Formula  Symmetry  System  Functional  Result
La2GeTe  R-3m  (10-14) facet  r2SCAN+rVV10  work function 3.68 eV
Cu2DySi2  P4/nmm  -  DFT-r2SCAN  density 7.42 g/cm³; energy above competing phases 74 meV/atom; states at Fermi level 0.33 per eV per atom
CoZn5Cu4S10  R3m  -  DFT-r2SCAN  density 4.32 g/cm³; energy above competing phases 39 meV/atom; cohesive energy 3.49 eV/atom; states at Fermi level 0.41 per eV per atom
CuNb3O8  P-1  temperature: 300  DFT-r2SCAN  lattice thermal conductivity in its best direction at 300 K by the Boltzmann equation in r2SCAN 7.99 W/(m K); mean lattice thermal conductivity with one isotope of each element at 300 K by the Boltzmann equation in r2SCAN 5.72 W/(m K); share of the heat-carrying phonons' scattering that is by four-phonon collisions at 300 K by the Boltzmann equation in r2SCAN 10.3 %; free path beyond which half of the heat is carried at 300 K by the Boltzmann equation in r2SCAN 12.0 nm; lattice thermal conductivity along a at 300 K by the Boltzmann equation in r2SCAN 7.05 W/(m K); lattice thermal conductivity along b at 300 K by the Boltzmann equation in r2SCAN 7.41 W/(m K)
Ta3MgN4  P63/mmc  -  DFT-r2SCAN  root-mean-square Fermi velocity 3.18 10⁵ m/s; plasma frequency along a 3.56 eV; plasma frequency along b 3.56 eV; plasma frequency along c 2.05 eV
Ti4Sn5O18  P321  -  DFT-r2SCAN  volume 11.2 Å³ per atom
Na4Pd2TeSe2S  Cm  -  HSE06 with spin-orbit coupling  spin splitting at the conduction edge in HSE06 55 meV; valley splitting of the valence edge in HSE06 0.000 meV; excess of the least direct gap over the band gap with spin-orbit coupling in HSE06 0.58 eV
Hf12CaLi3N16  Im-3m  -  r2SCAN, for the best-conducting or the mean polarisation  energy of the lowest plasmon for the best-conducting or the mean polarisation 1.94 eV